crystal  system  method  result
Hf₀.₅Zr₀.₅O₂ + 6.25 at.% Ge (cation basis), orthorhombic Pbca, antipolar  lattice-matched to the polar phase's (111) plane under +1% biaxial strain, own minimum-energy orientation, cation disorder from a single Hf₁₅Zr₁₅Ge₂O₆₄ SQS  r2SCAN+rVV10  ECN of Ge 5.2; mean bond distance of Ge to its bonded neighbours 1.920 Å; ECN of Hf 6.7; mean bond distance of Hf to its bonded neighbours 2.142 Å; ECN of Zr 6.8; mean bond distance of Zr to its bonded neighbours 2.156 Å
ZrO₂ in the tetragonal P42/nmc phase with 6.25% germanium substitution on the cation sublattice  lattice-matched to the polar phase's (001) plane under -2% biaxial strain, own minimum-energy orientation, cation disorder from a single Zr₃₀Ge₂O₆₄ SQS  r2SCAN+rVV10  ECN of Ge 4.0; mean bond distance of Ge to its bonded neighbours 1.794 Å; ECN of Zr 6.7; mean bond distance of Zr to its bonded neighbours 2.138 Å; ECN of O 3.1; mean bond distance of O to its bonded neighbours 2.098 Å